Calculated properties

crystal & space group & case & theory & result \\
\hline
perovskite CaTcO$_{3}$ & - & T = 600 K & r2SCAN meta-GGA & frequency at 50% cumulative lattice thermal conductivity for 100 nm grains 105 cm⁻¹; frequency at 90% cumulative lattice thermal conductivity for 100 nm grains 445 cm⁻¹ \\
YSi3N5 & P212121 & electrons & r2SCAN+SOC & thermopower at room temperature for a doping level of 1e+18 cm⁻³ -707 uV/K; thermopower at room temperature for a doping level of 1e+19 cm⁻³ -509 uV/K; thermopower at room temperature for a doping level of 1e+20 cm⁻³ -316 uV/K; thermopower at room temperature for a doping level of 1e+21 cm⁻³ -144 uV/K \\
CrBO3 & R-3c & at 600 K & r2SCAN+U & lattice contribution to the thermal conductivity parallel to a 22 W/m-K; lattice contribution to the b-axis thermal conductivity 22 W/m-K; κ$_{L}$ along c 20 W/m-K \\
TlCdBr$_{3}$ & Pnma, #62 & - & r2SCAN+rVV10 & minimum Cd–Br interatomic distance 2.68 Å; minimum Tl–Br interatomic distance 3.35 Å \\